Relaxed structures from a DFT study of S on C's site at the C core of the 90° Shockley partial in SiC (F-43m)

They can include metastable forms and reference structures, such as a clean host or a free molecule. Learned potentials proposed many of the starting structures, and made any amorphous part.

The defect in the dipole's cell (C287SSi288), relaxed in r2SCAN:
576
Lattice="15.0888 -15.1411 0.0158 16.9147 15.1411 -0.0209 0 0 12.3218" pbc="T T T"
Si 17.464 -12.283 0.011
C 12.062 -10.412 0.01
Si 13.847 -9.771 0.01
C 8.443 -7.88 0.014
Si 15.611 -7.25 0.005
C 15.644 -5.364 0.005
C 20.924 -5.382 0.007
Si 22.694 -4.797 0.025
Si 6.602 -4.691 0.01
Si 17.429 -4.732 0.003
C 22.748 -2.906 0.028
C 27.858 -2.934 0.015
C 6.526 -2.801 0.003
C 17.536 -2.845 0.001
Si 2.878 -2.194 0.01
Si 14.033 -2.199 0.002
C 2.617 -0.307 0.031
C 14.294 -0.316 0.003
Si 0.817 0.321 0.004
Si 6.052 0.362 0.015
C 16.273 2.211 -0.001
C 21.635 2.169 -0.007
C 27.296 2.15 0.016
Si 18.065 2.847 -0.006
Si 29.085 2.837 0.004
Si 12.823 2.893 0
C 18.149 4.737 0.002
C 23.532 4.717 0.036
C 12.866 4.76 0.006
Si 25.352 5.347 0.008
Si 14.629 5.373 0.003
Si 19.935 5.367 0.01
C 9.34 7.238 -0.002
C 14.637 7.251 0.007
C 19.964 7.261 0.001
Si 11.106 7.84 0.021
Si 16.4 7.885 0.001
Si 21.749 7.902 0.004
C 16.365 9.774 -0.003
C 21.731 9.798 -0.005
Si 12.835 10.335 0.01
Si 18.129 10.41 -0.008
C 18.032 12.3 -0.015
Si 14.484 12.897 -0.014
Si 10.915 0.496 0.138
C 11.085 9.706 0.051
Si 24.517 -2.384 0.193
Si 23.35 2.87 0.307
C 25.079 -0.529 0.654
Si 8.816 0.503 1.165
C 26.607 -0.512 1.325
C 9.411 -2.733 1.447
C 14.742 -10.406 1.548
C 20.031 -10.366 1.53
Si 16.51 -9.768 1.547
C 11.13 -7.887 1.545
C 16.491 -7.884 1.545
C 21.775 -7.882 1.538
Si 12.931 -7.251 1.547
Si 18.26 -7.248 1.544
C 12.965 -5.354 1.546
C 18.291 -5.369 1.544
C 7.551 -5.294 1.545
Si 20.063 -4.753 1.547
Si 9.369 -4.66 1.507
Si 14.771 -4.729 1.545
C 20.147 -2.869 1.541
C 14.878 -2.839 1.548
Si 11.34 -2.152 1.525
Si 16.693 -2.204 1.54
C 22.167 -0.379 1.491
C 16.933 -0.319 1.527
Si 18.748 0.309 1.503
Si 30.187 0.308 1.518
C 3.262 2.23 1.533
C 13.645 2.218 1.541
C 18.939 2.201 1.535
C 8.448 2.317 1.465
Si 15.42 2.846 1.542
Si 4.985 2.905 1.516
Si 10.2 2.943 1.524
C 15.494 4.735 1.543
C 20.833 4.724 1.547
C 26.241 4.669 1.536
C 10.219 4.793 1.539
Si 6.697 5.401 1.507
Si 11.989 5.374 1.546
Si 17.272 5.371 1.542
C 17.289 7.262 1.541
Si 13.751 7.864 1.549
Si 19.068 7.894 1.54
C 19.041 9.791 1.535
Si 15.467 10.389 1.539
Si 20.822 10.437 1.534
C 15.376 12.277 1.527
Si 17.116 12.928 1.525
C 16.893 14.821 1.52
C 13.064 -12.938 1.554
Si 14.827 -12.292 1.553
Si 11.137 -9.796 1.552
Si 23.545 -7.299 1.552
Si 7.546 -7.22 1.558
C 23.543 -5.449 1.561
Si 25.296 -4.859 1.632
C 3.825 -2.809 1.554
Si 26.979 -2.351 1.563
Si 21.915 -2.276 1.56
Si 5.613 -2.143 1.566
C 5.337 -0.256 1.612
C 11.758 -0.3 1.589
Si 3.484 0.345 1.563
Si 13.503 0.326 1.559
Si 26.269 2.742 1.559
Si 20.749 2.823 1.559
Si 22.628 5.361 1.59
C 11.99 7.238 1.559
C 22.662 7.27 1.551
C 13.718 9.742 1.553
C 25.275 -3.013 1.73
C 24.37 2.106 1.676
Si 23.903 0.223 1.882
C 9.093 -0.277 2.893
Si 8.603 -2.104 3.02
C 29.281 -0.339 3.013
Si 21.326 0.27 3.028
Si 27.41 0.259 2.973
Si 7.58 2.946 3.014
C 7.58 4.801 3.042
C 15.719 -12.926 3.09
Si 17.47 -12.284 3.093
C 12.05 -10.423 3.086
C 17.396 -10.401 3.086
Si 13.837 -9.779 3.086
Si 19.151 -9.759 3.08
C 8.441 -7.881 3.093
C 13.823 -7.888 3.085
C 19.131 -7.887 3.082
Si 15.607 -7.254 3.084
Si 20.894 -7.274 3.081
Si 10.237 -7.226 3.081
C 15.644 -5.367 3.084
C 20.902 -5.415 3.086
C 10.257 -5.303 3.069
Si 22.666 -4.849 3.094
Si 12.081 -4.704 3.086
Si 17.429 -4.733 3.084
Si 6.653 -4.632 3.09
C 22.676 -3.02 3.092
C 27.855 -2.911 3.109
C 12.165 -2.807 3.095
C 17.533 -2.848 3.081
C 6.647 -2.667 3.089
Si 2.87 -2.195 3.088
Si 14.024 -2.193 3.091
Si 19.318 -2.223 3.078
C 2.626 -0.304 3.087
C 14.297 -0.312 3.112
C 19.543 -0.335 3.058
Si 0.829 0.323 3.072
Si 10.867 0.345 3.091
Si 16.101 0.321 3.086
C 11.014 2.236 3.06
C 16.277 2.211 3.08
C 21.645 2.162 3.099
C 27.239 2.159 3.06
C 5.823 2.352 3.067
Si 18.067 2.843 3.082
Si 29.035 2.822 3.062
Si 12.789 2.85 3.076
C 12.846 4.732 3.084
C 18.152 4.738 3.08
C 23.54 4.69 3.129
Si 25.346 5.338 3.091
Si 9.343 5.395 3.074
Si 14.617 5.358 3.083
Si 19.941 5.372 3.084
C 9.338 7.25 3.084
C 14.63 7.241 3.087
C 19.973 7.274 3.08
Si 11.109 7.837 3.106
Si 16.396 7.881 3.081
Si 21.763 7.92 3.088
C 11.095 9.691 3.136
C 16.362 9.77 3.078
C 21.761 9.838 3.074
Si 12.831 10.347 3.099
Si 18.125 10.408 3.074
C 18.028 12.298 3.064
Si 14.472 12.911 3.059
Si 6.017 0.502 3.214
Si 23.512 2.769 3.207
Si 24.356 -2.357 3.276
C 23.847 -0.516 3.732
Si 8.109 0.509 4.25
C 22.307 -0.501 4.405
C 8.437 2.32 4.549
C 13.037 -12.94 4.621
Si 14.812 -12.298 4.627
C 14.734 -10.41 4.627
C 20.03 -10.362 4.63
Si 11.149 -9.778 4.627
Si 16.505 -9.772 4.626
C 11.138 -7.873 4.621
C 16.488 -7.888 4.625
C 21.778 -7.88 4.621
Si 18.258 -7.253 4.623
Si 23.546 -7.286 4.639
Si 7.54 -7.228 4.635
Si 12.935 -7.246 4.623
C 12.971 -5.354 4.621
C 18.285 -5.375 4.624
C 23.544 -5.429 4.647
C 7.549 -5.298 4.63
Si 20.056 -4.765 4.623
Si 9.366 -4.66 4.62
Si 14.775 -4.73 4.624
C 20.133 -2.891 4.622
C 3.808 -2.826 4.622
C 14.885 -2.844 4.624
C 9.403 -2.735 4.618
Si 21.901 -2.328 4.614
Si 26.963 -2.28 4.636
Si 16.694 -2.205 4.621
Si 5.578 -2.142 4.626
C 26.735 -0.383 4.553
C 16.938 -0.319 4.622
Si 3.422 0.337 4.645
Si 13.436 0.336 4.647
Si 18.737 0.317 4.605
Si 30.159 0.308 4.572
C 3.257 2.23 4.621
C 13.632 2.218 4.621
C 18.939 2.208 4.617
Si 15.417 2.845 4.617
Si 20.751 2.824 4.62
Si 26.336 2.813 4.634
Si 4.981 2.911 4.619
Si 10.194 2.898 4.598
C 15.489 4.734 4.622
C 20.832 4.728 4.625
C 26.279 4.711 4.619
C 10.215 4.765 4.609
Si 6.699 5.4 4.594
Si 11.985 5.364 4.627
Si 17.266 5.365 4.62
Si 22.638 5.36 4.643
C 11.988 7.23 4.641
C 17.288 7.257 4.62
C 22.66 7.27 4.627
Si 13.749 7.859 4.629
Si 19.067 7.895 4.618
C 13.72 9.736 4.63
C 19.036 9.787 4.612
Si 15.466 10.392 4.617
Si 20.814 10.428 4.612
C 15.373 12.284 4.604
Si 17.114 12.931 4.602
C 16.891 14.824 4.584
Si 25.301 -4.834 4.688
C 25.28 -2.978 4.746
Si 11.297 -2.155 4.651
C 5.165 -0.281 4.681
C 11.575 -0.271 4.694
C 24.552 2.143 4.739
Si 24.988 0.259 4.957
C 7.826 -0.282 5.96
Si 21.504 0.263 6.045
C 10.272 -5.327 6.149
Si 8.323 -2.136 6.091
C 19.634 -0.337 6.104
C 29.363 -0.341 6.127
Si 27.572 0.261 6.083
C 21.675 2.164 6.132
C 5.874 2.257 6.144
Si 18.061 2.846 6.148
Si 29.046 2.833 6.15
Si 7.589 2.933 6.102
C 7.579 4.789 6.128
Si 9.345 5.383 6.148
C 18.032 12.3 6.145
Si 14.475 12.903 6.144
C 15.713 -12.927 6.167
Si 17.463 -12.283 6.17
C 12.054 -10.415 6.168
C 17.396 -10.397 6.166
Si 13.839 -9.775 6.168
Si 19.149 -9.741 6.162
C 8.442 -7.877 6.175
C 13.822 -7.884 6.166
C 19.136 -7.868 6.163
Si 15.608 -7.252 6.165
Si 20.905 -7.254 6.161
Si 10.24 -7.236 6.163
C 15.644 -5.365 6.166
C 20.926 -5.38 6.167
Si 22.697 -4.788 6.185
Si 6.601 -4.689 6.17
Si 12.092 -4.713 6.16
Si 17.429 -4.733 6.164
C 22.753 -2.898 6.188
C 27.849 -2.922 6.17
C 6.527 -2.8 6.164
C 12.195 -2.825 6.16
C 17.537 -2.846 6.162
Si 2.877 -2.193 6.17
Si 14.033 -2.199 6.163
Si 19.33 -2.219 6.155
C 2.617 -0.306 6.192
C 14.293 -0.317 6.164
Si 0.816 0.322 6.163
Si 16.089 0.321 6.154
Si 6.053 0.362 6.176
C 16.269 2.211 6.158
C 27.263 2.157 6.167
C 11.069 2.342 6.154
Si 23.518 2.77 6.196
Si 12.822 2.893 6.162
C 18.146 4.737 6.16
C 23.543 4.695 6.179
C 12.866 4.76 6.168
Si 25.346 5.344 6.153
Si 14.628 5.373 6.164
Si 19.934 5.368 6.16
C 9.34 7.24 6.159
C 14.637 7.251 6.168
C 19.963 7.264 6.159
Si 11.106 7.843 6.181
Si 16.4 7.886 6.161
Si 21.748 7.906 6.157
C 11.084 9.708 6.21
C 16.365 9.774 6.157
C 21.73 9.801 6.154
Si 12.831 10.346 6.167
Si 18.129 10.411 6.153
Si 24.522 -2.329 6.334
Si 10.915 0.495 6.299
C 25.064 -0.5 6.775
Si 8.816 0.503 7.326
C 26.598 -0.501 7.482
C 9.411 -2.732 7.608
C 8.448 2.317 7.627
C 13.064 -12.937 7.698
Si 14.827 -12.292 7.706
C 14.742 -10.406 7.706
C 20.031 -10.366 7.69
Si 11.137 -9.794 7.706
Si 16.51 -9.768 7.706
C 11.13 -7.886 7.705
C 16.491 -7.884 7.705
C 21.775 -7.882 7.699
Si 12.932 -7.251 7.707
Si 23.545 -7.298 7.712
Si 7.546 -7.218 7.713
Si 18.261 -7.248 7.704
C 12.966 -5.353 7.707
C 18.291 -5.368 7.704
C 23.542 -5.448 7.721
C 7.551 -5.293 7.706
Si 20.063 -4.752 7.707
Si 9.369 -4.66 7.667
Si 14.771 -4.728 7.706
C 20.148 -2.868 7.702
C 3.825 -2.808 7.715
C 14.879 -2.839 7.708
Si 21.916 -2.274 7.715
Si 26.971 -2.343 7.716
Si 11.34 -2.152 7.686
Si 16.694 -2.204 7.701
Si 5.613 -2.143 7.727
C 22.173 -0.375 7.656
C 16.935 -0.318 7.688
Si 3.485 0.345 7.723
Si 13.503 0.326 7.721
Si 18.75 0.31 7.657
Si 30.184 0.308 7.669
C 3.262 2.23 7.692
C 13.645 2.218 7.703
C 18.939 2.202 7.682
Si 26.268 2.744 7.7
Si 15.42 2.846 7.702
Si 20.747 2.826 7.662
Si 4.985 2.905 7.676
Si 10.201 2.943 7.686
C 15.494 4.735 7.704
C 20.832 4.726 7.695
C 26.241 4.671 7.696
C 10.219 4.793 7.699
Si 6.697 5.401 7.668
Si 11.99 5.374 7.707
Si 17.273 5.371 7.701
Si 22.625 5.367 7.695
C 11.99 7.239 7.719
C 17.29 7.261 7.702
C 22.661 7.274 7.701
Si 13.751 7.865 7.708
Si 19.068 7.894 7.699
C 13.718 9.743 7.709
C 19.041 9.791 7.696
Si 15.467 10.389 7.697
Si 20.822 10.437 7.694
C 15.375 12.278 7.684
Si 17.115 12.929 7.683
C 16.891 14.821 7.678
Si 25.293 -4.852 7.785
C 5.337 -0.255 7.773
C 11.758 -0.3 7.75
C 24.369 2.112 7.789
C 25.268 -3.005 7.874
Si 23.917 0.228 8.025
C 9.093 -0.277 9.054
Si 27.423 0.243 9.115
Si 23.325 2.896 9.071
C 15.719 -12.926 9.247
C 12.058 -10.419 9.244
C 17.397 -10.402 9.246
Si 13.846 -9.774 9.244
Si 19.151 -9.759 9.241
C 13.826 -7.885 9.245
C 19.13 -7.888 9.243
Si 15.61 -7.252 9.245
Si 20.893 -7.275 9.242
Si 10.239 -7.221 9.238
C 15.645 -5.366 9.244
C 20.9 -5.417 9.247
C 10.258 -5.301 9.23
Si 12.082 -4.702 9.247
Si 17.43 -4.732 9.244
C 17.534 -2.847 9.242
Si 2.87 -2.196 9.248
Si 19.319 -2.222 9.237
Si 8.603 -2.104 9.181
C 2.626 -0.305 9.247
C 19.544 -0.332 9.218
C 29.287 -0.341 9.172
Si 0.829 0.323 9.23
Si 16.102 0.321 9.246
Si 21.324 0.268 9.18
C 11.014 2.236 9.221
C 16.28 2.21 9.239
C 21.599 2.176 9.235
C 27.273 2.154 9.203
C 5.822 2.352 9.228
Si 18.072 2.844 9.236
Si 29.075 2.827 9.207
Si 7.579 2.946 9.175
Si 12.79 2.85 9.237
C 12.846 4.732 9.245
C 18.155 4.738 9.239
C 7.579 4.801 9.203
Si 25.353 5.345 9.236
Si 9.343 5.395 9.235
Si 14.618 5.358 9.244
Si 19.942 5.371 9.235
C 9.338 7.25 9.244
C 14.63 7.241 9.246
C 19.974 7.272 9.239
Si 16.397 7.88 9.241
Si 21.764 7.918 9.244
C 16.362 9.769 9.238
C 21.762 9.836 9.234
Si 18.126 10.407 9.234
C 18.028 12.297 9.224
Si 14.476 12.907 9.216
Si 17.47 -12.284 9.252
C 8.441 -7.881 9.254
Si 22.663 -4.854 9.253
Si 6.653 -4.632 9.251
C 22.67 -3.026 9.253
C 27.859 -2.92 9.259
C 12.165 -2.807 9.256
C 6.647 -2.667 9.25
Si 14.025 -2.192 9.251
C 14.298 -0.311 9.273
Si 10.867 0.345 9.252
C 23.525 4.73 9.269
Si 11.108 7.837 9.264
C 11.093 9.693 9.291
Si 12.833 10.34 9.254
Si 24.354 -2.386 9.416
Si 6.016 0.501 9.375
C 23.85 -0.541 9.89
Si 8.108 0.509 10.41
C 22.313 -0.495 10.566
C 26.788 -0.425 10.716
Si 30.168 0.304 10.731
C 8.437 2.32 10.71
C 16.895 14.823 10.744
C 13.049 -12.941 10.782
Si 14.823 -12.297 10.788
C 14.738 -10.409 10.788
C 20.029 -10.363 10.791
Si 11.178 -9.754 10.788
Si 16.509 -9.771 10.787
C 11.144 -7.863 10.781
C 16.489 -7.887 10.786
C 21.777 -7.881 10.782
Si 18.259 -7.252 10.784
Si 23.546 -7.29 10.799
Si 7.541 -7.23 10.796
Si 12.943 -7.239 10.784
C 12.973 -5.35 10.782
C 18.286 -5.374 10.785
C 23.543 -5.432 10.808
C 7.55 -5.3 10.791
Si 20.056 -4.766 10.784
Si 25.302 -4.846 10.848
Si 9.366 -4.66 10.781
Si 14.777 -4.727 10.785
C 20.134 -2.889 10.784
C 3.808 -2.829 10.783
C 14.886 -2.842 10.785
C 9.403 -2.735 10.779
Si 21.901 -2.329 10.775
Si 26.99 -2.324 10.795
Si 11.297 -2.155 10.811
Si 16.695 -2.204 10.782
Si 5.578 -2.143 10.787
C 5.164 -0.281 10.841
C 16.939 -0.318 10.783
Si 3.422 0.336 10.806
Si 13.437 0.336 10.808
Si 18.737 0.318 10.765
C 3.255 2.23 10.782
C 13.635 2.219 10.782
C 18.937 2.21 10.779
Si 15.421 2.845 10.778
Si 20.734 2.837 10.784
Si 4.981 2.91 10.78
Si 10.194 2.897 10.759
Si 26.6 2.89 10.78
C 15.491 4.734 10.783
C 20.83 4.731 10.787
C 26.295 4.727 10.778
C 10.215 4.764 10.77
Si 6.699 5.399 10.754
Si 11.985 5.364 10.788
Si 17.269 5.363 10.781
Si 22.625 5.369 10.807
C 11.988 7.231 10.8
C 17.29 7.256 10.781
C 22.66 7.269 10.789
Si 13.75 7.857 10.789
Si 19.069 7.892 10.779
C 13.72 9.733 10.79
C 19.037 9.784 10.774
Si 15.467 10.389 10.777
Si 20.815 10.425 10.773
C 15.374 12.283 10.764
Si 17.117 12.929 10.762
C 25.285 -2.984 10.904
C 11.576 -0.271 10.855
S 24.514 2.126 10.888
Si 25.06 -0.037 11.159
C 7.825 -0.283 12.121
Si 21.494 0.259 12.215
C 15.713 -12.927 12.332
C 17.396 -10.397 12.328
Si 19.149 -9.741 12.323
C 13.825 -7.881 12.327
C 19.136 -7.869 12.324
Si 20.904 -7.256 12.323
Si 10.242 -7.233 12.327
C 10.272 -5.327 12.31
Si 12.092 -4.713 12.321
C 12.195 -2.825 12.321
Si 19.329 -2.22 12.318
Si 8.323 -2.136 12.252
C 19.631 -0.336 12.266
C 29.378 -0.345 12.291
Si 27.599 0.246 12.258
Si 16.09 0.322 12.315
C 5.874 2.257 12.305
C 11.07 2.342 12.314
Si 7.589 2.932 12.263
C 7.578 4.789 12.289
Si 9.344 5.382 12.309
